vdW-DF2 predicts that La8Sb2SeS5 [Fmmm, No. 69] (remark: doubtful: it includes the strain energy of another functional's geometry) has an enthalpy of mixing ΔH_mix from the Pmmm end members La4SbSe3 and La4SbS3 of 8.017 meV/atom.